H3PS4 in Cm by MACE-MPA-0+D3(BJ) (machine-learned potential) (remark: without LO-TO splitting) -> ω_max(Γ) 2425 cm-1
HfFe₂B₂ in No. 139, +1.5% biaxial strain in the (001) plane by MACE-MPA-0 (machine-learned potential) -> atomic volume 10.6 Å^3/atom
Ba₂AgLiTe₂F₂ in No. 115 by rSCAN -> calculated bandgap 2.46 eV
HfSi₂O₆ in No. 21, at 5 GPa by DFT (PBEsol) (remark: doubtful) -> hole effective mass mh* harmonically averaged over directions 1.784 mₑ
FeCo₄Ni in No. 191, on the lattice of FeCo4Pt by rVV10 -> calculated bandgap 0.00 eV
SiHBr₃ in No. 173, at 2 GPa by r2SCAN+D3(BJ) -> atomic volume 25.1 Å^3/atom
Zn2Ge3O8 in C2/m by HSE06 hybrid DFT -> calculated bandgap 4.19 eV
VSn₂ in No. 181 by SevenNet-l3i5 (machine-learned potential) -> E_f 0.23 eV/atom
Li3Y3Pd2PtSi3 in Imm2 by AM05 (remark: doubtful) -> hole effective mass mh* harmonically averaged over directions 0.274 mₑ
FeNb₂S₆ in No. 8, +1.6% uniaxial strain along [010] by DFT-LDA -> me* 0.49 mₑ
HfPtSnS6 in Cm by HSE06+D3(BJ) -> calculated bandgap 2.05 eV
Ag5Pd3Al in Imm2, -2.4% biaxial strain in the (010) plane by r2SCAN meta-GGA -> atomic volume 15.9 Å^3/atom
InAl₃As₂Sb₂ in No. 156 by r2SCAN meta-GGA -> E_f -0.34 eV/atom
V₇Sn in No. 139 by DFT (PBEsol) -> min. optical phonon freq. at Γ (imag. as negative) 112.8 cm-1
Mo₂VTe₄ in No. 2, on the lattice of Ti2VTe4 by r2SCAN meta-GGA (remark: doubtful: the cells may be in different spin or electronic states, so their differences needn't come from the stated change) -> average DOS within approximately ±0.4 eV of the Fermi level 0.401 states/eV per atom, spin polarisation near the Fermi level 6.19 %, largest atomic spin magnetic moment 2.600 μB
SrCuTeO₆ in No. 162 by SevenNet-l3i5 (machine-learned potential) -> incompressibility 59 GPa